DFT results

Calculations on a shorted PbZr0.5Ti0.5O3 FeCAP (P4mm phase, (001) orientation) with LaO-terminated LaNiO3(001) on both sides (17 cation planes thick, ending in (Zr,Ti)O2, ordered alloy, cubic perovskite LaNiO3 strained to fit the film, abrupt single-domain model, planes counted from the interface that the polarization points away from) with r2SCAN+rVV10 (remark: not checked against measurements; the electrode is strained by up to 5.1%) yield a cation ⟨q_Bader⟩ in cation layer 7 of 2.47 e, a cation ⟨q_Bader⟩ in cation layer 8 of 1.40 e, a cation ⟨q_Bader⟩ in cation layer 9 of 2.47 e, a cation ⟨q_Bader⟩ in cation layer 10 of 1.41 e, a cation ⟨q_Bader⟩ in cation layer 11 of 2.47 e and a cation ⟨q_Bader⟩ in cation layer 12 of 1.41 e. With r2SCAN+rVV10, we obtain for a shorted capacitor of polar (Pca21) Hf0.5Zr0.5O2 (001) between Ti-ended TiN(111) electrodes (8 cation planes thick, ordered alloy, rock-salt TiN strained to fit the film, abrupt single-domain model, polarization counted from cubic fluorite, with Al in place of the metal of the electrode's first plane at its top interface, polarized away from the top interface, planes counted from the interface that the polarization points away from) (remark: not checked against measurements; the film became distorted at an interface) a cation ⟨q_Bader⟩ in cation layer 7 of 2.54 e and a cation ⟨q_Bader⟩ in cation layer 8 of 1.93 e. Calculations on the Mo/o-Hf0.5Zr0.5O2/Mo stack in short circuit ((001)-oriented Pca2_1 film, (110)-oriented metal) (8 cation planes thick, ordered alloy, bcc Mo strained to fit the film, single domain, polarization counted from cubic fluorite, with Ge in place of all the outermost cations at its top interface, polarized away from the top interface, planes counted from the interface that the polarization points away from) with r2SCAN+rVV10 (remark: not checked against measurements; an interface reacted; the film became distorted at an interface) yield a cation ⟨q_Bader⟩ in cation layer 7 of 2.66 e and a cation ⟨q_Bader⟩ in cation layer 8 of 2.32 e. Calculations on a shorted KNbO3-based FeCAP (P4mm phase, (001) orientation) with Rh(001) electrodes (film 16 cation planes thick, bottom/top terminal layers NbO2/KO, fcc Rh electrodes adopting the film's in-plane lattice parameter, abrupt, single-domain, polarization directed toward the upper interface, layer count begins at the interface the polarization points away from) with r2SCAN+rVV10 (remark: not checked against measurements) yield a cation ⟨q_Bader⟩ in cation layer 7 of 2.85 e, a cation ⟨q_Bader⟩ in cation layer 8 of 0.83 e, a cation ⟨q_Bader⟩ in cation layer 9 of 2.85 e, a cation ⟨q_Bader⟩ in cation layer 10 of 0.83 e, a cation ⟨q_Bader⟩ in cation layer 11 of 2.85 e and a cation ⟨q_Bader⟩ in cation layer 12 of 0.83 e. Calculations on the W/o-Hf0.5Zr0.5O2/W stack in short circuit ((001)-oriented Pca2_1 film, (110)-oriented metal) (8 cation planes thick, ordered alloy, bcc W strained to fit the film, abrupt single-domain model, polarization counted from cubic fluorite, polarized from bottom to top, with one added O atom in the bottom electrode, one per 79 Å², neutral cell, planes counted from the interface that the polarization points away from) with r2SCAN+rVV10 (remark: not checked against measurements; the added atom left the layer that it was put in) yield a cation ⟨q_Bader⟩ in cation layer 7 of 2.66 e and a cation ⟨q_Bader⟩ in cation layer 8 of 2.28 e. With r2SCAN+rVV10, we obtain for a short-circuited TiC(111)/Hf0.5Zr0.5O2(001)/TiC(111) capacitor with a polar Pca2_1 film and Ti-terminated electrodes (8 cation planes thick, ordered alloy, rock-salt TiC strained to fit the film, abrupt single-domain model, polarization counted from cubic fluorite, polarized from bottom to top, with one O moved from the film's outermost layer into the electrode at the top interface, one per 79 Å², neutral cell, planes counted from the interface that the polarization points away from) (remark: not checked against measurements; an electrode reconstructed; the defect may be spread over several sites; the film became distorted at an interface) a cation ⟨q_Bader⟩ in cation layer 7 of 2.45 e and a cation ⟨q_Bader⟩ in cation layer 8 of 1.96 e.